When Nb solute at the Σ5(210)[001] STGB in bcc Mo (substituted for the most compressed Mo atom, one solute atom per 0.89 nm² of grain boundary) is calculated with r²SCAN (remark: this method missed its lab check), the dopant or impurity segregation energy, bulk Mo substitutional site as zero (negative if trapped) is 0.15 eV.
When S at the Mo(001)/TiN(001) coincidence interface (solute on the most compressed Mo site, one per 0.79 nm², 8:9 cell match, 45° rotation, TiN strain -0.7% and -0.7%) is calculated with r²SCAN (remark: not checked against measurements; an idealized interface, with no sites tried inside the TiN), the dopant or impurity segregation energy, bulk Mo substitutional site as zero (negative if trapped) is -2.13 eV.
When Ni segregant at the O-terminated Mo(110)/SiO2(0001) coincidence interface (SiO2 as α-quartz) (area per solute 1.19 nm², supercell with 17:6 surface cells, rotation angle 4.7°, in-plane strains in SiO2 of -0.9% and -4.3%) is calculated with PBEsol (remark: not checked against measurements; an idealized interface, with no sites tried inside the SiO2; the partner has distorted), the segregation energy at the preferred site with respect to the substitutional position in bulk Mo (negative = exothermic) is -1.46 eV.